When S in an interstitial position in tetragonal TiAlN2 [I41/amd] (S takes a site of N and pushes that atom out, under 1 bar of S2, if no compound forms) is calculated with r²SCAN+rVV10 on rescaled r²SCAN geometries (remark: not checked against measurements; the small cell strains the interstitial, raising its energy), the log₁₀ solubility of S (S/host atomic ratio) at 100 °C is -80.0, the log₁₀ solubility of S (S/host atomic ratio) at 400 °C is -46.6 and the log₁₀ solubility of S (S/host atomic ratio) at 800 °C is -31.1.
When S in an interstitial position in tetragonal Ru2Al3 [I4/mmm] (under 1 bar of S2, if no compound forms) is calculated with r2SCAN (remark: not checked against measurements), the log₁₀ solubility of S (S/host atomic ratio) at 100 °C is -28.6, the log₁₀ solubility of S (S/host atomic ratio) at 400 °C is -18.4 and the log₁₀ solubility of S (S/host atomic ratio) at 800 °C is -13.6.
When the S–vacancy complex in hexagonal Ti [P63/mmc] (vacancies in equilibrium, under 1 bar of S2, if no compound forms) is calculated with r2SCAN (remark: not checked against measurements; beyond the dilute limit, so only a formal value), the log₁₀ solubility of S (S/host atomic ratio) at 100 °C is 19.9, the log₁₀ solubility of S (S/host atomic ratio) at 400 °C is 9.2 and the log₁₀ solubility of S (S/host atomic ratio) at 800 °C is 4.3.
We ran RPBE on rescaled r²SCAN geometries on interstitial S in Ni3Si [Pm-3m] (under 1 bar of S2, if no compound forms) (remark: not checked against measurements; the small cell strains the interstitial, raising its energy) and found that its log₁₀ solubility of S (S/host atomic ratio) at 100 °C is -49.5, its log₁₀ solubility of S (S/host atomic ratio) at 400 °C is -29.5 and its log₁₀ solubility of S (S/host atomic ratio) at 800 °C is -20.1.
When S in an interstitial position in cubic PtAl2 [Fm-3m] (S takes a site of Pt and pushes that atom out, under 1 bar of S2, if no compound forms) is calculated with r²SCAN+rVV10 on rescaled r²SCAN geometries (remark: not checked against measurements; the lowest interstitial has a host atom off its site, which may take a high barrier to reach; in the undisturbed crystal it would dissolve less, bind to vacancies much more strongly and perhaps move faster; beyond the dilute limit, so only a formal value), the log₁₀ solubility of S (S/host atomic ratio) at 100 °C is 9.3, the log₁₀ solubility of S (S/host atomic ratio) at 400 °C is 3.4 and the log₁₀ solubility of S (S/host atomic ratio) at 800 °C is 0.7.
When interstitial S in Pt [Fm-3m] (under 1 bar of S2, if no compound forms) is calculated with r2SCAN (remark: not checked against measurements; run without spin, though r2SCAN would give the crystal moments; the small cell strains the interstitial, raising its energy), the log₁₀ solubility of S (S/host atomic ratio) at 100 °C is -30.5, the log₁₀ solubility of S (S/host atomic ratio) at 400 °C is -19.1 and the log₁₀ solubility of S (S/host atomic ratio) at 800 °C is -13.8.
We ran r²SCAN+rVV10 on rescaled r²SCAN geometries on S in an interstitial position in hexagonal Ti5Si3 [P63/mcm] (under 1 bar each of H2S and H2, if no compound forms) (remark: not checked against measurements; beyond the dilute limit, so only a formal value) and found that its log₁₀ solubility of S (S/host atomic ratio) at 100 °C is 39.3, its log₁₀ solubility of S (S/host atomic ratio) at 400 °C is 20.2 and its log₁₀ solubility of S (S/host atomic ratio) at 800 °C is 11.4.
We ran PBEsol on rescaled r²SCAN geometries on S in an interstitial position in cubic Mo3Si [Pm-3n] (under 1 bar of S2, if no compound forms) (remark: not checked against measurements) and found that its log₁₀ solubility of S (S/host atomic ratio) at 100 °C is -66.9, its log₁₀ solubility of S (S/host atomic ratio) at 400 °C is -39.0 and its log₁₀ solubility of S (S/host atomic ratio) at 800 °C is -26.0.